Relaxed structures from a DFT study of the etch step (*O)2SiF2 + CF4(g) → (*O)SiF3 + *OCF3 (CF4 breaking the Si-O back bond; once the site has reacted with 1 HF) on amorphous SiO2 with 4.1 F per nm²

They can include metastable forms, forms that only their symmetry keeps from distorting, and reference structures, such as a clean host or a free molecule. Many lattices were held, and may come from another functional. Learned potentials proposed many of the starting structures, and made any amorphous part.

A slab (7 F, 7 H, 54 O and 29 Si atoms), relaxed in r2SCAN+rVV10 with the first 34 atoms held:
97
Lattice="12.0481 0 0 -0.1842 12.0409 0 0 0 25" pbc="T T F"
H 6.495 8.504 6
H 1.397 2.37 6.221
H 5.891 4.253 6.189
H 11.44 11.547 6.235
O 0.269 11.591 6.618
O 0.771 2.226 6.933
O 8.161 3.645 7.092
H 10.633 4.226 7.212
Si 6.606 3.958 7.436
Si 6.571 8.685 7.449
Si 0.771 0.764 7.654
O 7.192 10.182 7.744
H 2.94 4.14 7.884
Si 9.444 3.98 8.027
O 5.941 2.668 8.148
O 7.549 7.546 8.092
O 5.076 8.57 8.086
O 2.237 0.405 8.21
O 6.488 5.182 8.481
O 9.145 0.083 8.704
O 11.695 0.874 8.784
O 9.067 5.368 8.81
O 3.884 10.753 8.875
O 9.703 2.679 8.951
Si 7.654 6.183 8.968
Si 7.948 10.878 9.001
Si 3.326 0.06 9.347
Si 10.2 1.178 9.301
Si 4.285 9.267 9.312
O 8.806 9.659 9.647
O 2.968 8.441 9.835
O 6.863 11.426 10.101
O 5.329 9.28 10.562
O 2.308 11.819 10.685
Si 2.959 4.266 9.352
O 2.982 5.865 9.496
Si 5.348 2.512 9.639
O 4.484 1.146 9.66
O 4.331 3.703 10.009
O 1.728 3.571 10.176
O 7.332 6.47 10.524
O 6.624 2.628 10.625
Si 2.865 7.021 10.588
O 10.256 1.045 10.905
Si 9.231 9.517 11.214
O 1.447 6.797 11.341
O 10.766 9.921 11.427
O 4.163 7.037 11.575
Si 1.286 3.248 11.719
Si 7.128 11.548 11.708
O 11.72 3.081 11.767
O 9 8.023 11.765
Si 7.544 2.539 11.95
O 9.045 3.155 11.884
Si 4.99 8.405 11.924
Si 10.383 2.207 12.04
Si 7.681 7.109 11.959
Si 2.036 0.272 12.145
O 8.287 10.502 12.085
O 7.783 0.964 12.198
O 2.026 1.893 12.235
O 0.343 11.789 12.301
O 6.429 7.984 12.526
O 1.702 4.528 12.649
Si 11.604 10.443 12.702
O 5.861 11.289 12.699
Si 1.221 6.074 12.779
O 4.025 9.242 12.908
O 8.011 5.962 13.038
O 0.568 9.241 13.086
O 6.723 3.199 13.174
O 11.734 6.112 13.336
O 2.774 11.593 13.269
O 10.424 1.513 13.484
O 2.015 7.059 13.818
F 4.245 2.969 13.879
O 10.648 10.914 13.924
Si 3.408 10.278 13.987
Si 5.726 2.705 14.33
Si 1.263 8.43 14.315
Si 5.838 11.624 14.297
Si 10.75 0.37 14.584
O 5.922 1.144 14.631
Si 8.449 5.808 14.573
F 8.819 4.305 14.841
Si 11.317 6.546 14.858
O 9.722 6.732 14.929
O 2.351 9.463 14.918
O 4.606 10.817 14.932
F 7.179 11.094 14.954
F 0.129 0.719 15.167
O 0.057 7.908 15.278
F 7.264 6.221 15.509
F 5.989 3.525 15.634
H 8.723 11.909 15.729
O 9.705 0.402 15.795
F 11.742 5.395 15.844

A slab (1 C, 11 F, 7 H, 54 O and 29 Si atoms), relaxed in r2SCAN+rVV10 with the first 34 atoms held:
102
Lattice="12.0481 0 0 -0.1842 12.0409 0 0 0 25" pbc="T T F"
H 6.495 8.504 6
H 1.397 2.37 6.221
H 5.891 4.253 6.189
H 11.44 11.547 6.235
O 0.269 11.591 6.618
O 0.771 2.226 6.933
O 8.161 3.645 7.092
H 10.633 4.226 7.212
Si 6.606 3.958 7.436
Si 6.571 8.685 7.449
Si 0.771 0.764 7.654
O 7.192 10.182 7.744
H 2.94 4.14 7.884
Si 9.444 3.98 8.027
O 5.941 2.668 8.148
O 7.549 7.546 8.092
O 5.076 8.57 8.086
O 2.237 0.405 8.21
O 6.488 5.182 8.481
O 9.145 0.083 8.704
O 11.695 0.874 8.784
O 9.067 5.368 8.81
O 3.884 10.753 8.875
O 9.703 2.679 8.951
Si 7.654 6.183 8.968
Si 7.948 10.878 9.001
Si 3.326 0.06 9.347
Si 10.2 1.178 9.301
Si 4.285 9.267 9.312
O 8.806 9.659 9.647
O 2.968 8.441 9.835
O 6.863 11.426 10.101
O 5.329 9.28 10.562
O 2.308 11.819 10.685
Si 2.956 4.266 9.351
O 2.971 5.864 9.497
Si 5.345 2.514 9.639
O 4.482 1.148 9.659
O 4.332 3.709 10.004
O 1.728 3.564 10.171
O 7.331 6.466 10.525
O 6.613 2.628 10.638
Si 2.861 7.022 10.588
O 10.262 1.042 10.905
Si 9.218 9.515 11.218
O 1.444 6.803 11.347
O 10.753 9.912 11.435
O 4.16 7.034 11.574
Si 1.278 3.248 11.712
Si 7.12 11.555 11.707
O 11.712 3.098 11.759
O 8.993 8.02 11.769
Si 7.556 2.544 11.948
O 9.054 3.155 11.862
Si 4.989 8.4 11.923
Si 10.388 2.208 12.035
Si 7.679 7.101 11.963
Si 2.024 0.262 12.143
O 8.267 10.496 12.088
O 7.786 0.968 12.203
O 1.984 1.88 12.232
O 0.338 11.766 12.295
O 6.424 7.972 12.529
O 1.705 4.527 12.642
Si 11.594 10.429 12.708
O 5.835 11.32 12.68
Si 1.224 6.072 12.782
O 4.027 9.239 12.907
O 8.019 5.954 13.037
O 0.554 9.226 13.099
O 6.778 3.221 13.194
O 2.767 11.589 13.268
F 4.228 2.876 13.362
O 11.742 6.106 13.352
O 10.432 1.514 13.481
O 2.02 7.054 13.824
O 10.64 10.913 13.927
Si 3.408 10.276 13.985
Si 5.582 2.732 14.147
Si 1.265 8.424 14.323
Si 5.797 11.682 14.273
Si 8.531 5.707 14.535
Si 10.768 0.372 14.58
O 5.785 1.202 14.582
F 9.061 4.232 14.658
Si 11.33 6.537 14.877
O 9.731 6.707 14.943
O 2.355 9.459 14.918
O 4.609 10.822 14.925
F 7.168 11.234 14.925
F 0.162 0.704 15.138
O 0.068 7.901 15.298
F 5.5 3.639 15.414
F 7.349 5.908 15.541
H 8.729 11.999 15.744
O 9.757 0.415 15.819
F 11.764 5.39 15.864
F 7.836 2.641 16.654
F 7.241 0.686 17.376
C 7.431 1.962 17.717
F 6.289 2.463 18.156
F 8.346 2.031 18.665

A slab (1 C, 11 F, 7 H, 54 O and 29 Si atoms), relaxed in r2SCAN+rVV10 with the first 34 atoms held:
102
Lattice="12.0481 0 0 -0.1842 12.0409 0 0 0 25" pbc="T T F"
H 6.495 8.504 6
H 1.397 2.37 6.221
H 5.891 4.253 6.189
H 11.44 11.547 6.235
O 0.269 11.591 6.618
O 0.771 2.226 6.933
O 8.161 3.645 7.092
H 10.633 4.226 7.212
Si 6.606 3.958 7.436
Si 6.571 8.685 7.449
Si 0.771 0.764 7.654
O 7.192 10.182 7.744
H 2.94 4.14 7.884
Si 9.444 3.98 8.027
O 5.941 2.668 8.148
O 7.549 7.546 8.092
O 5.076 8.57 8.086
O 2.237 0.405 8.21
O 6.488 5.182 8.481
O 9.145 0.083 8.704
O 11.695 0.874 8.784
O 9.067 5.368 8.81
O 3.884 10.753 8.875
O 9.703 2.679 8.951
Si 7.654 6.183 8.968
Si 7.948 10.878 9.001
Si 3.326 0.06 9.347
Si 10.2 1.178 9.301
Si 4.285 9.267 9.312
O 8.806 9.659 9.647
O 2.968 8.441 9.835
O 6.863 11.426 10.101
O 5.329 9.28 10.562
O 2.308 11.819 10.685
Si 2.945 4.268 9.351
O 2.972 5.866 9.492
Si 5.34 2.515 9.636
O 4.486 1.144 9.658
O 4.314 3.698 10.005
O 1.712 3.577 10.176
O 7.343 6.481 10.524
O 6.6 2.663 10.639
Si 2.866 7.021 10.589
O 10.251 1.032 10.904
Si 9.265 9.527 11.201
O 1.456 6.787 11.354
O 10.818 9.88 11.38
O 4.167 7.043 11.565
Si 1.264 3.242 11.714
Si 7.161 11.559 11.709
O 11.702 3.076 11.764
O 8.999 8.049 11.778
O 9.052 3.149 11.875
Si 4.993 8.403 11.921
Si 10.375 2.191 12.04
Si 7.54 2.567 11.953
Si 7.69 7.12 11.96
O 8.381 10.574 12.058
Si 2.042 0.265 12.15
O 7.742 0.993 12.19
O 1.994 1.886 12.232
O 0.354 11.768 12.306
O 6.43 7.982 12.529
O 1.677 4.51 12.662
Si 11.638 10.399 12.668
Si 1.225 6.064 12.79
O 5.966 11.21 12.761
O 4.029 9.245 12.902
F 4.581 4.663 12.979
O 8.037 5.965 13.024
O 0.61 9.207 13.056
O 6.783 3.301 13.178
F 4.483 2.144 13.346
O 11.737 6.119 13.346
O 2.778 11.589 13.276
O 10.425 1.476 13.475
Si 5.278 3.456 13.692
O 2.026 7.036 13.837
O 10.658 10.835 13.885
Si 3.416 10.279 13.989
Si 1.281 8.42 14.311
Si 6.043 11.238 14.383
Si 10.69 0.287 14.533
Si 8.546 5.704 14.52
F 9.103 4.24 14.642
O 6.556 0.706 14.934
Si 11.325 6.558 14.868
O 9.725 6.726 14.941
O 2.356 9.461 14.917
F 7.185 10.272 14.875
O 4.623 10.76 14.952
F 0.026 0.616 15.227
F 5.229 3.709 15.228
O 0.06 7.927 15.274
F 7.342 5.866 15.509
O 9.484 0.295 15.591
F 11.766 5.421 15.863
H 9.058 11.515 16.025
C 6.543 1.066 16.238
F 7.281 2.15 16.414
F 5.299 1.319 16.658
F 7.028 0.082 17.027

A slab (1 C, 11 F, 7 H, 54 O and 29 Si atoms), relaxed in r2SCAN+rVV10 with the first 34 atoms held:
102
Lattice="12.0481 0 0 -0.1842 12.0409 0 0 0 25" pbc="T T F"
H 6.495 8.504 6
H 1.397 2.37 6.221
H 5.891 4.253 6.189
H 11.44 11.547 6.235
O 0.269 11.591 6.618
O 0.771 2.226 6.933
O 8.161 3.645 7.092
H 10.633 4.226 7.212
Si 6.606 3.958 7.436
Si 6.571 8.685 7.449
Si 0.771 0.764 7.654
O 7.192 10.182 7.744
H 2.94 4.14 7.884
Si 9.444 3.98 8.027
O 5.941 2.668 8.148
O 7.549 7.546 8.092
O 5.076 8.57 8.086
O 2.237 0.405 8.21
O 6.488 5.182 8.481
O 9.145 0.083 8.704
O 11.695 0.874 8.784
O 9.067 5.368 8.81
O 3.884 10.753 8.875
O 9.703 2.679 8.951
Si 7.654 6.183 8.968
Si 7.948 10.878 9.001
Si 3.326 0.06 9.347
Si 10.2 1.178 9.301
Si 4.285 9.267 9.312
O 8.806 9.659 9.647
O 2.968 8.441 9.835
O 6.863 11.426 10.101
O 5.329 9.28 10.562
O 2.308 11.819 10.685
Si 2.958 4.269 9.351
O 2.991 5.867 9.494
Si 5.347 2.512 9.639
O 4.484 1.145 9.66
O 4.328 3.701 10.008
O 1.723 3.58 10.174
O 7.333 6.471 10.524
O 6.619 2.633 10.631
Si 2.866 7.022 10.587
O 10.259 1.05 10.906
Si 9.236 9.515 11.211
O 1.443 6.793 11.33
O 10.77 9.926 11.417
O 4.159 7.04 11.581
Si 1.284 3.256 11.717
Si 7.133 11.543 11.707
O 11.718 3.091 11.767
O 9.004 8.021 11.765
O 9.04 3.157 11.884
Si 4.99 8.407 11.927
Si 10.382 2.214 12.039
Si 7.541 2.534 11.953
Si 7.683 7.109 11.96
Si 2.037 0.278 12.144
O 8.293 10.5 12.083
O 7.791 0.96 12.187
O 2.026 1.901 12.23
O 0.345 11.797 12.303
O 6.43 7.983 12.526
O 1.706 4.533 12.649
Si 11.602 10.451 12.695
O 5.877 11.279 12.71
Si 1.22 6.079 12.772
O 4.027 9.253 12.903
O 8.016 5.959 13.036
O 0.563 9.247 13.08
O 6.718 3.17 13.19
O 11.735 6.113 13.334
O 2.779 11.605 13.268
O 10.428 1.521 13.483
O 2.011 7.075 13.802
O 10.64 10.917 13.914
F 4.28 2.814 13.981
Si 3.41 10.288 13.984
Si 1.259 8.442 14.31
Si 5.881 11.57 14.316
Si 5.787 2.634 14.383
Si 10.731 0.369 14.58
Si 8.478 5.77 14.56
O 6.069 1.085 14.692
F 8.887 4.27 14.783
Si 11.327 6.545 14.859
O 9.731 6.714 14.935
O 2.345 9.478 14.91
O 4.606 10.82 14.936
F 7.192 10.949 14.953
F 0.099 0.713 15.192
F 4.645 7.312 15.3
O 0.056 7.916 15.273
F 3.776 5.33 15.406
F 7.295 6.127 15.521
F 6.06 3.476 15.671
H 8.711 11.847 15.706
O 9.655 0.393 15.765
F 11.773 5.4 15.843
C 4.065 6.421 16.099
F 2.946 6.941 16.593
F 4.879 6.118 17.091

A slab (1 C, 11 F, 7 H, 54 O and 29 Si atoms), relaxed in r2SCAN+rVV10 with the first 34 atoms held:
102
Lattice="12.0481 0 0 -0.1842 12.0409 0 0 0 25" pbc="T T F"
H 6.495 8.504 6
H 1.397 2.37 6.221
H 5.891 4.253 6.189
H 11.44 11.547 6.235
O 0.269 11.591 6.618
O 0.771 2.226 6.933
O 8.161 3.645 7.092
H 10.633 4.226 7.212
Si 6.606 3.958 7.436
Si 6.571 8.685 7.449
Si 0.771 0.764 7.654
O 7.192 10.182 7.744
H 2.94 4.14 7.884
Si 9.444 3.98 8.027
O 5.941 2.668 8.148
O 7.549 7.546 8.092
O 5.076 8.57 8.086
O 2.237 0.405 8.21
O 6.488 5.182 8.481
O 9.145 0.083 8.704
O 11.695 0.874 8.784
O 9.067 5.368 8.81
O 3.884 10.753 8.875
O 9.703 2.679 8.951
Si 7.654 6.183 8.968
Si 7.948 10.878 9.001
Si 3.326 0.06 9.347
Si 10.2 1.178 9.301
Si 4.285 9.267 9.312
O 8.806 9.659 9.647
O 2.968 8.441 9.835
O 6.863 11.426 10.101
O 5.329 9.28 10.562
O 2.308 11.819 10.685
Si 2.962 4.266 9.352
O 2.98 5.865 9.497
Si 5.348 2.511 9.638
O 4.482 1.147 9.66
O 4.337 3.707 10.007
O 1.735 3.566 10.177
O 7.335 6.463 10.526
O 6.626 2.62 10.623
Si 2.863 7.022 10.588
O 10.257 1.038 10.905
Si 9.22 9.519 11.218
O 1.443 6.798 11.34
O 10.754 9.922 11.44
O 4.16 7.038 11.576
Si 1.29 3.245 11.718
Si 7.121 11.558 11.708
O 11.725 3.075 11.76
O 8.995 8.023 11.766
Si 7.558 2.547 11.941
O 9.06 3.157 11.865
Si 4.99 8.404 11.925
Si 10.389 2.203 12.034
Si 7.68 7.104 11.961
Si 2.03 0.266 12.145
O 8.269 10.5 12.089
O 7.784 0.971 12.207
O 2.021 1.887 12.239
O 0.337 11.786 12.296
O 6.427 7.978 12.525
O 1.693 4.529 12.649
Si 11.598 10.443 12.709
O 5.833 11.321 12.674
Si 1.215 6.075 12.777
O 4.031 9.24 12.914
O 8.015 5.965 13.048
O 0.563 9.243 13.099
O 6.768 3.24 13.164
O 11.729 6.117 13.336
O 2.762 11.581 13.268
O 10.419 1.517 13.483
F 4.22 3.179 13.53
O 2.013 7.057 13.815
O 10.648 10.924 13.933
Si 3.408 10.274 13.991
Si 5.602 2.819 14.18
Si 1.264 8.427 14.321
Si 5.759 11.734 14.252
O 5.665 1.249 14.496
Si 10.763 0.382 14.586
Si 8.434 5.838 14.592
F 8.77 4.337 14.908
Si 11.315 6.546 14.862
O 9.723 6.745 14.937
O 2.359 9.452 14.924
O 4.606 10.841 14.923
F 7.136 11.371 14.947
F 0.155 0.732 15.143
O 0.063 7.902 15.288
F 2.809 1.805 15.509
F 5.746 3.635 15.506
F 7.25 6.303 15.505
H 8.895 0.019 15.744
O 9.762 0.426 15.832
F 11.738 5.388 15.84
F 2.326 12.008 16.617
C 2.763 1.263 16.722
F 3.939 1.434 17.313
F 1.82 1.849 17.434

A slab (1 C, 11 F, 7 H, 54 O and 29 Si atoms), relaxed in r2SCAN+rVV10 with the first 34 atoms held:
102
Lattice="12.0481 0 0 -0.1842 12.0409 0 0 0 25" pbc="T T F"
H 6.495 8.504 6
H 1.397 2.37 6.221
H 5.891 4.253 6.189
H 11.44 11.547 6.236
O 0.269 11.591 6.618
O 0.771 2.226 6.933
O 8.161 3.645 7.092
H 10.633 4.226 7.212
Si 6.606 3.958 7.436
Si 6.571 8.685 7.449
Si 0.771 0.764 7.654
O 7.192 10.182 7.744
H 2.94 4.14 7.884
Si 9.444 3.98 8.027
O 5.941 2.668 8.148
O 7.549 7.546 8.092
O 5.076 8.57 8.086
O 2.237 0.405 8.21
O 6.488 5.182 8.481
O 9.145 0.083 8.704
O 11.695 0.874 8.784
O 9.067 5.368 8.81
O 3.884 10.753 8.875
O 9.703 2.679 8.951
Si 7.654 6.183 8.968
Si 7.948 10.878 9.001
Si 3.326 0.06 9.347
Si 10.2 1.178 9.301
Si 4.285 9.267 9.312
O 8.806 9.659 9.647
O 2.968 8.441 9.835
O 6.863 11.426 10.101
O 5.329 9.28 10.562
O 2.308 11.819 10.685
Si 2.958 4.268 9.352
O 2.987 5.866 9.496
Si 5.348 2.512 9.64
O 4.484 1.145 9.659
O 4.329 3.702 10.008
O 1.725 3.577 10.175
O 7.332 6.468 10.524
O 6.621 2.631 10.631
Si 2.866 7.022 10.589
O 10.26 1.05 10.905
Si 9.235 9.512 11.212
O 1.448 6.797 11.34
O 10.77 9.921 11.424
O 4.162 7.04 11.578
Si 1.283 3.253 11.717
Si 7.133 11.543 11.707
O 11.718 3.09 11.766
O 9.004 8.017 11.762
O 9.042 3.156 11.89
Si 4.992 8.406 11.925
Si 10.383 2.21 12.041
Si 7.543 2.531 11.954
Si 7.682 7.107 11.959
Si 2.035 0.275 12.144
O 8.29 10.495 12.083
O 7.798 0.957 12.184
O 2.023 1.897 12.232
O 0.343 11.792 12.306
O 6.432 7.986 12.524
O 1.704 4.531 12.651
Si 11.604 10.445 12.701
O 5.873 11.289 12.708
Si 1.222 6.077 12.78
O 4.031 9.248 12.909
O 8.009 5.962 13.041
O 0.568 9.244 13.087
O 6.717 3.162 13.19
O 11.736 6.117 13.336
O 2.774 11.599 13.267
O 10.435 1.517 13.485
O 2.018 7.063 13.816
O 10.64 10.911 13.919
F 4.284 2.773 13.983
Si 3.411 10.287 13.985
Si 1.266 8.435 14.314
Si 5.888 11.565 14.319
Si 5.795 2.621 14.387
Si 10.71 0.361 14.585
Si 8.442 5.828 14.581
O 6.107 1.078 14.709
F 8.798 4.327 14.875
Si 11.316 6.553 14.858
O 9.723 6.747 14.925
O 2.354 9.469 14.915
O 4.604 10.828 14.935
F 7.196 10.912 14.93
F 0.06 0.706 15.236
O 0.062 7.912 15.28
F 7.26 6.269 15.508
O 9.603 0.382 15.742
F 6.045 3.488 15.663
H 8.675 11.814 15.676
F 11.735 5.399 15.843
F 4.868 1.365 17.526
F 6.006 11.691 17.471
F 7.002 1.632 17.775
C 5.977 0.84 18.031
F 5.841 0.689 19.337

A slab (1 C, 11 F, 7 H, 54 O and 29 Si atoms), relaxed in r2SCAN+rVV10 with the first 34 atoms held:
102
Lattice="12.0481 0 0 -0.1842 12.0409 0 0 0 25" pbc="T T F"
H 6.495 8.504 6
H 1.397 2.37 6.221
H 5.891 4.253 6.189
H 11.44 11.547 6.235
O 0.269 11.591 6.618
O 0.771 2.226 6.933
O 8.161 3.645 7.092
H 10.633 4.226 7.212
Si 6.606 3.958 7.436
Si 6.571 8.685 7.449
Si 0.771 0.764 7.654
O 7.192 10.182 7.744
H 2.94 4.14 7.884
Si 9.444 3.98 8.027
O 5.941 2.668 8.148
O 7.549 7.546 8.092
O 5.076 8.57 8.086
O 2.237 0.405 8.21
O 6.488 5.182 8.481
O 9.145 0.083 8.704
O 11.695 0.874 8.784
O 9.067 5.368 8.81
O 3.884 10.753 8.875
O 9.703 2.679 8.951
Si 7.654 6.183 8.968
Si 7.948 10.878 9.001
Si 3.326 0.06 9.347
Si 10.2 1.178 9.301
Si 4.285 9.267 9.312
O 8.806 9.659 9.647
O 2.968 8.441 9.835
O 6.863 11.426 10.101
O 5.329 9.28 10.562
O 2.308 11.819 10.685
Si 2.958 4.263 9.352
O 2.974 5.862 9.494
Si 5.348 2.511 9.638
O 4.482 1.147 9.659
O 4.334 3.706 10.008
O 1.733 3.56 10.178
O 7.334 6.47 10.524
O 6.622 2.623 10.628
Si 2.864 7.02 10.585
O 10.25 1.036 10.905
Si 9.22 9.523 11.22
O 1.446 6.797 11.34
O 10.754 9.929 11.441
O 4.165 7.031 11.567
Si 1.292 3.239 11.722
Si 7.114 11.555 11.708
O 11.728 3.059 11.769
O 8.996 8.027 11.768
O 9.052 3.148 11.871
Si 4.99 8.399 11.922
Si 10.384 2.196 12.041
Si 7.547 2.546 11.95
Si 7.682 7.107 11.96
Si 2.035 0.266 12.146
O 8.268 10.504 12.09
O 7.764 0.969 12.221
O 2.043 1.889 12.246
O 0.338 11.793 12.295
O 6.426 7.975 12.527
O 1.695 4.526 12.646
Si 11.6 10.449 12.711
O 5.819 11.303 12.659
Si 1.218 6.073 12.776
O 4.021 9.225 12.91
O 8.018 5.958 13.033
O 0.567 9.247 13.094
O 6.749 3.245 13.168
O 11.731 6.113 13.333
O 2.762 11.571 13.266
O 10.41 1.508 13.489
F 4.252 3.445 13.825
O 2.011 7.057 13.816
O 10.655 10.924 13.94
Si 3.406 10.262 13.989
Si 5.716 11.762 14.222
Si 5.638 2.853 14.256
Si 1.26 8.427 14.318
O 5.511 1.263 14.395
Si 8.494 5.745 14.549
Si 10.779 0.383 14.595
F 8.953 4.253 14.728
Si 11.322 6.539 14.86
O 9.726 6.713 14.936
O 2.354 9.45 14.927
O 4.61 10.826 14.914
F 7.109 11.503 14.928
F 0.176 0.731 15.131
O 0.054 7.905 15.281
F 7.307 6.041 15.525
F 6.015 3.481 15.639
H 8.896 0.099 15.761
F 11.762 5.388 15.838
O 9.795 0.429 15.855
F 7.232 1.299 17.124
F 8.501 3.052 17.247
C 7.775 2.201 17.947
F 6.807 2.848 18.574
F 8.537 1.576 18.827

A slab (1 C, 11 F, 7 H, 54 O and 29 Si atoms), relaxed in r2SCAN+rVV10 with the first 34 atoms held:
102
Lattice="12.0481 0 0 -0.1842 12.0409 0 0 0 25" pbc="T T F"
H 6.495 8.504 6
H 1.397 2.37 6.221
H 5.891 4.253 6.189
H 11.44 11.547 6.235
O 0.269 11.591 6.618
O 0.771 2.226 6.933
O 8.161 3.645 7.092
H 10.633 4.226 7.212
Si 6.606 3.958 7.436
Si 6.571 8.685 7.449
Si 0.771 0.764 7.654
O 7.192 10.182 7.744
H 2.94 4.14 7.884
Si 9.444 3.98 8.027
O 5.941 2.668 8.148
O 7.549 7.546 8.092
O 5.076 8.57 8.086
O 2.237 0.405 8.21
O 6.488 5.182 8.481
O 9.145 0.083 8.704
O 11.695 0.874 8.784
O 9.067 5.368 8.81
O 3.884 10.753 8.875
O 9.703 2.679 8.951
Si 7.654 6.183 8.968
Si 7.948 10.878 9.001
Si 3.326 0.06 9.347
Si 10.2 1.178 9.301
Si 4.285 9.267 9.312
O 8.806 9.659 9.647
O 2.968 8.441 9.835
O 6.863 11.426 10.101
O 5.329 9.28 10.562
O 2.308 11.819 10.685
Si 2.938 4.271 9.349
O 2.962 5.868 9.493
Si 5.333 2.52 9.634
O 4.486 1.145 9.66
O 4.31 3.704 9.995
O 1.71 3.575 10.181
O 7.347 6.485 10.523
O 6.604 2.688 10.625
Si 2.864 7.023 10.591
O 10.259 1.04 10.905
Si 9.271 9.532 11.2
O 1.456 6.792 11.359
O 10.823 9.896 11.378
O 4.168 7.037 11.568
Si 1.285 3.245 11.727
Si 7.155 11.55 11.71
O 11.72 3.07 11.794
O 9.005 8.054 11.778
Si 7.546 2.559 11.921
O 9.051 3.147 11.869
Si 4.995 8.402 11.922
Si 10.381 2.195 12.045
Si 7.696 7.123 11.961
O 8.389 10.581 12.056
Si 2.055 0.271 12.152
O 7.73 0.992 12.176
O 2.029 1.893 12.242
O 0.363 11.783 12.319
O 6.433 7.982 12.527
O 1.711 4.519 12.662
Si 11.644 10.41 12.668
F 4.998 4.519 12.812
Si 1.237 6.068 12.798
O 5.97 11.192 12.766
F 4.817 2.358 12.912
O 4.027 9.242 12.9
O 8.046 5.968 13.02
O 0.616 9.216 13.047
O 6.816 3.311 13.192
O 2.801 11.601 13.272
C 5.5 3.427 13.4
O 11.753 6.108 13.359
O 10.4 1.474 13.478
O 2.033 7.048 13.84
O 10.664 10.84 13.888
Si 3.428 10.284 13.987
Si 1.285 8.432 14.308
Si 6.051 11.265 14.393
Si 10.672 0.288 14.534
F 9.273 4.222 14.49
Si 8.603 5.644 14.485
F 5.245 3.506 14.703
Si 11.336 6.561 14.878
O 9.733 6.709 14.943
O 2.356 9.477 14.912
F 7.184 10.29 14.902
O 6.544 0.701 14.954
O 4.63 10.764 14.952
F -0.01 0.634 15.254
O 0.058 7.944 15.264
F 7.423 5.662 15.512
O 9.445 0.278 15.575
F 11.79 5.444 15.889
H 9.076 11.504 16.051
F 7.685 2.648 16.259
Si 6.759 1.399 16.388
F 5.381 1.858 16.972
F 7.361 0.37 17.413

A slab (1 C, 11 F, 7 H, 54 O and 29 Si atoms), relaxed in r2SCAN+rVV10 with the first 34 atoms held:
102
Lattice="12.0481 0 0 -0.1842 12.0409 0 0 0 25" pbc="T T F"
H 6.495 8.504 6
H 1.397 2.37 6.221
H 5.891 4.253 6.189
H 11.44 11.547 6.235
O 0.269 11.591 6.618
O 0.771 2.226 6.933
O 8.161 3.645 7.092
H 10.633 4.226 7.212
Si 6.606 3.958 7.436
Si 6.571 8.685 7.449
Si 0.771 0.764 7.654
O 7.192 10.182 7.744
H 2.94 4.14 7.884
Si 9.444 3.98 8.027
O 5.941 2.668 8.148
O 7.549 7.546 8.092
O 5.076 8.57 8.086
O 2.237 0.405 8.21
O 6.488 5.182 8.481
O 9.145 0.083 8.704
O 11.695 0.874 8.784
O 9.067 5.368 8.81
O 3.884 10.753 8.875
O 9.703 2.679 8.951
Si 7.654 6.183 8.968
Si 7.948 10.878 9.001
Si 3.326 0.06 9.347
Si 10.2 1.178 9.301
Si 4.285 9.267 9.312
O 8.806 9.659 9.647
O 2.968 8.441 9.835
O 6.863 11.426 10.101
O 5.329 9.28 10.562
O 2.308 11.819 10.685
Si 2.943 4.272 9.348
O 2.962 5.869 9.492
Si 5.334 2.52 9.634
O 4.485 1.146 9.66
O 4.314 3.707 9.995
O 1.716 3.572 10.175
O 7.341 6.477 10.524
O 6.603 2.683 10.628
Si 2.86 7.023 10.589
O 10.256 1.046 10.905
Si 9.257 9.525 11.206
O 1.448 6.795 11.353
O 10.803 9.893 11.406
O 4.161 7.035 11.569
Si 1.283 3.248 11.719
Si 7.148 11.547 11.71
O 11.716 3.089 11.768
O 8.994 8.044 11.776
Si 7.546 2.552 11.924
O 9.047 3.153 11.878
Si 4.987 8.401 11.921
Si 10.386 2.208 12.036
Si 7.684 7.116 11.962
O 8.371 10.569 12.061
Si 2.044 0.269 12.15
O 7.736 0.986 12.177
O 2.015 1.892 12.24
O 0.352 11.777 12.296
O 6.423 7.976 12.527
O 1.706 4.522 12.655
Si 11.624 10.422 12.689
F 4.961 4.454 12.829
Si 1.228 6.07 12.791
O 5.954 11.193 12.753
F 4.831 2.288 12.936
O 4.017 9.242 12.897
O 8.033 5.962 13.025
O 0.586 9.222 13.078
O 6.809 3.289 13.2
O 2.781 11.595 13.275
C 5.492 3.374 13.416
O 11.742 6.107 13.35
O 10.427 1.508 13.479
O 2.023 7.05 13.832
O 10.666 10.894 13.915
Si 3.415 10.28 13.988
Si 1.272 8.427 14.32
Si 6.065 11.183 14.379
Si 10.815 0.354 14.545
Si 8.551 5.682 14.513
F 9.139 4.224 14.601
F 5.248 3.451 14.721
F 7.155 10.139 14.816
Si 11.324 6.547 14.872
O 9.724 6.707 14.942
O 2.35 9.468 14.918
O 4.622 10.757 14.947
O 6.64 0.585 14.993
F 0.23 0.698 15.054
O 0.058 7.916 15.281
F 7.358 5.797 15.52
O 9.775 0.344 15.772
F 11.764 5.405 15.863
H 9.655 1.18 16.234
Si 6.762 1.199 16.47
F 7.834 2.348 16.467
F 5.402 1.792 16.957
F 7.21 0.107 17.499
